Computed values

In-Ga-Zn oxide (amorphous, 1:3:6 metal atomic ratio), O atom (bonded to 3 Ga; 3.78 Å from the defect) at interstitial H (charge -1; as a hydroxyl; nearest metals Zn at 2.5 Å, Zn at 2.5 Å, Zn at 2.6 Å, Zn at 2.8 Å and Zn at 3.0 Å) / LAK on r²SCAN geometries (remark: such values missed their lab check; a learned potential made the glass; it may ionize in a larger cell; metals trap two of the electrons, and in HSE06 such forms are almost never as stable as charge +1) / ¹⁷O quadrupolar coupling constant C_Q 5.40 MHz
amorphous InGaZnO4 of low density (4.75 g/cm³), O atom (bonded to 1 In and 2 Ga; 3.06 Å from the defect) at an O vacancy (charge 0; the missing O was bonded to 1 In and 2 Ga; nearest metals Ga at 1.5 Å, In at 1.9 Å, Ga at 2.7 Å, Zn at 3.2 Å and Zn at 3.3 Å) / r2SCAN (remark: such values missed their lab check; a learned potential made the glass) / ¹⁷O quadrupolar coupling constant C_Q 4.29 MHz / EFG tensor asymmetry 0.16
amorphous In-Zn oxide (In:Zn = 5:1), O atom (bonded to 4 In; 2.85 Å from the defect) at an O vacancy (charge 0; the missing O was bonded to 3 In and 1 Zn; nearest metals In at 1.8 Å, Zn at 2.4 Å, In at 2.6 Å, In at 2.7 Å and In at 3.0 Å) / r2SCAN (remark: such values missed their lab check; a learned potential made the glass; it may ionize in a larger cell) / ¹⁷O quadrupolar coupling constant C_Q -0.64 MHz / EFG tensor asymmetry 0.58
amorphous In-Ga-Zn oxide (In:Ga:Zn = 3:1:2), O atom (bonded to 1 In and 3 Zn at 1.97 to 2.15 Å), defect-free, quenched sample 4 / LAK on r²SCAN geometries (remark: such values missed their lab check; a learned potential made the glass) / ¹⁷O quadrupolar coupling constant C_Q 2.15 MHz
In-Ga-Zn oxide (amorphous, 2:1:2 metal atomic ratio), O atom (bonded to 3 In and 1 Ga at 1.90 to 2.24 Å), melt-quench model no. 3, without defects / HSE06 on r²SCAN geometries (remark: such values missed their lab check; a learned potential made the glass) / ¹⁷O quadrupolar coupling constant C_Q -1.90 MHz
In-Ga-Zn oxide (amorphous, 2:1:1 metal atomic ratio), O atom (bonded to 4 In; 3.97 Å from the defect) at interstitial H (charge -1; as a hydroxyl; nearest metals Ga at 2.4 Å, In at 2.7 Å, In at 2.9 Å, Zn at 2.9 Å and In at 3.1 Å) / r2SCAN (remark: such values missed their lab check; a learned potential made the glass; the structure isn't a minimum in HSE06; it may ionize in a larger cell; metals trap two of the electrons, and in HSE06 such forms are almost never as stable as charge +1; includes a lasting rearrangement of the glass) / ¹⁷O quadrupolar coupling constant C_Q 2.30 MHz / EFG tensor asymmetry 0.73
In-Ga-Zn oxide (amorphous, 5:1:3 metal atomic ratio), O atom (bonded to 1 In and 2 Zn; to 2 In and 2 Zn without the defect; 2.81 Å from the defect) at interstitial H (charge -1; as a hydroxyl; nearest metals Zn at 2.4 Å, Zn at 2.5 Å, In at 2.5 Å, In at 2.9 Å and In at 3.3 Å) / HSE06 on r²SCAN geometries (remark: such values missed their lab check; a learned potential made the glass; it may ionize in a larger cell; metals trap two of the electrons, and in HSE06 such forms are almost never as stable as charge +1; includes a lasting rearrangement of the glass) / ¹⁷O quadrupolar coupling constant C_Q -3.47 MHz
In-Ga-Zn oxide (amorphous, 1:3:2 metal atomic ratio), O atom (bonded to 2 In and 2 Ga; 3.36 Å from the defect) at interstitial H (charge -1; as H on metal; nearest metals Ga at 1.5 Å, Zn at 2.6 Å, Ga at 3.0 Å, Ga at 3.0 Å and Ga at 3.1 Å) / LAK on r²SCAN geometries (remark: such values missed their lab check; a learned potential made the glass; usually not the lowest form at this charge) / ¹⁷O quadrupolar coupling constant C_Q -0.50 MHz